Calculated properties

Q: What does DFT-LDA give for a sheet of Cr2ICl2Br3 (remark: doubtful: the cell and its end members may not have kept one structure)?
A: The mixing energy relative to isostructural Cr2Cl3Br3 and Cr2I3Br3 sheets is -3.860 meV/atom.

Q: What does DFT (PBEsol) give for Vac_Te⁰ (site 3 of 6) in a sheet of BiSb2ScTe6 (20 atoms/cell) (remark: doubtful)?
A: The E_vac − E_CBM is 4.48 eV.

Q: What does WC give for Mg3ZnO4 in R-3m?
A: The calculated largest gap near EF is 3.129 eV and the calculated E_LUMO − E_HOMO is 3.129 eV.

Task: estimate the DFT (PBEsol) result for a (311) film of AuGe2 (about 8 Å thick).
Answer: WF 4.55 eV